Simulation summary

Task: estimate the r2SCAN result for Fe2HfBa3O9 (space group P-3m1).
Answer: largest local magnetic moment (spin contribution) 3.468 μ_B

Task: estimate the r2SCAN result for CdCaBa (space group P21/m).
Answer: V/N 42.8 Å3/atom

Q: What does r2SCAN give for SnV4C2Se (space group P-6m2)?
A: The V/N is 12.9 Å3/atom.

Task: estimate the r2SCAN result for a (010)-oriented surface of alumina (Al2O3) (space group P21/c) (slab thickness = 6.0 Å).
Answer: VBM depth below vacuum 7.85 eV

Task: estimate the rVV10 result for a neutral Br self-interstitial (Br_i) in iron oxybromide (FeOBr) (space group P2/c) (cell size N_atoms = 24) (remark: doubtful).
Answer: largest local magnetic moment (spin contribution) 3.439 μ_B

Q: What does LDA give for Zn3SrHg4O8 (space group R-3m)?
A: The computed band-gap energy is 0.92 eV.

Task: estimate the PBEsol result for a (11-20)-oriented surface of Ni4PdCo2 (space group R3m) (slab thickness = 5.0 Å).
Answer: magnetization M 0.95 μB/atom

Q: What does r²SCAN+SOC give for Au-site Hf (Hf_Au) in L12 Cu3Au (1/8 substitution)?
A: The energy of substitution is 0.24 eV.

Task: estimate the r²SCAN+rVV10 result for a (10-11)-oriented surface of Sn4CuCo2 (space group R-3m) (slab thickness = 3.5 Å).
Answer: γ_surf 1.13 J m-2

Q: What does DD-RSH-CAM give for Ge substituting for P in Mg2Si2PAs3 (space group C2) (1 in 4) (remark: doubtful)?
A: The computed width of the largest electronic gap close to E_F is 0.920 eV.

Q: What does HSE06 give for InV5BC (space group Imm2)?
A: The computed band-gap energy is 0.00 eV.

Q: What does CAM-B3LYP give for chalcopyrite CdSiSb2?
A: The computed width of the largest electronic gap close to E_F is 3.040 eV and the computed gap between the highest occupied and lowest unoccupied levels is 3.040 eV.

Q: What does r2SCAN give for Fe substituting for In in rock-salt InN (space group Fm-3m) (1 in 16)?
A: The total magnetization of the cell is 5 μ_B and the largest local magnetic moment (spin contribution) is 3.948 μ_B.

Q: What does r2SCAN give for Te-site P (P_Te) in Sn3AsTe2 (space group P-1) (1/12 substitution)?
A: The density of states within about 0.4 eV of the Fermi energy is 0.429 states/eV per atom.

Q: What does PBEsol give for GaRhFeZr (space group F-43m)?
A: The lowest ω_opt(Γ) (< 0 if imaginary) is 192.6 cm^-1.

Task: estimate the PBEsol+SOC result for Ta-site Gd (Gd_Ta) in lanthanum tantalate (LaTaO4) (space group Cmc21) (1/4 substitution).
Answer: total magnetization of the cell 6.954 μ_B, largest local magnetic moment (spin contribution) 6.728 μ_B and largest magnitude of the atomic orbital moment μ_L 0.018 μ_B